Calculated properties

Within RPBE, diffusion of the pair of substitutional Ru and a vacancy on Al sites along the Σ5 (210)[001] symmetric tilt grain boundary in L12 Al3Sc (remark: not checked against measurements; may depend on the cell's width) is found to have a migration activation energy Ea,m parallel to [1-20] of 2.39 eV, a lowest-direction migration energy relative to bulk of -0.32 eV and a migration barrier in the easiest direction minus the bulk's, plus the segregation energy of -2.09 eV. Within a mean-field microkinetic model on optB88-vdW//rev-vdW-DF2 (worse than guessing on published processes), thermal ALD of ZrAl3 on Al-terminated D023-ZrAl3(110) from ZrCl4, then AlI3, then H2 (doses: 10 Pa for 2 s then 100 Pa for 10 s then 100 Pa for 10 s, with 5 s purges) (remark: this model missed its lab check; saturation is unsure, as dense layers rebuild the surface; etching; that may be false, as this functional puts deposition too far uphill; the amount may depend on the film's assumed reach) is found to have a net growth per cycle of aluminum at a deposition temperature of 400 °C of -11 atoms/nm² and a net growth per cycle of zirconium at a deposition temperature of 400 °C of -3.8 atoms/nm².